| Crystal | Space group | Case | Method | Remark | Result |
|---|---|---|---|---|---|
| Al4InPSb4 | I-4 | - | SevenNet-l3i5 (machine-learned potential) | - | formation energy from the elements -0.22 eV per atom |
| Tl2PtF6 | P-3m1 | - | DFT-LDA | - | effective mass of electrons 2.40 m0 |
| C8H18N2O4 | C2/m | at 4.5 GPa | r²SCAN+D3(BJ) | without LO-TO splitting | maximum zone-center phonon frequency (no LO-TO splitting) 3189 cm^-1 |
| Ti2Ba3O7 | Imm2 | under biaxial strain of -3% in the (010) plane, other dimensions fixed | LDA+U | - | theoretical bandgap energy 2.38 eV |
| MoTa2Ge2Si4 | C2 | at 6 GPa | mBEEF | - | DOS near EF (about ±0.2 eV) 0.307 states/eV per atom |
| CuBa2LiO4 | P4/mmm | - | vdW-DF2 | - | lowest q = 0 optical phonon frequency ν_opt (minus sign if imaginary) 63.08 cm^-1 |
| Sn2CuAg2Pt | Immm | - | DFT (PBEsol) | - | DOS near EF (about ±0.2 eV) 0.364 states/eV per atom |
| CSe2 | P42/mnm | at 2 GPa | r²SCAN+rVV10 | - | cell volume per atom 25.0 Å^3/atom |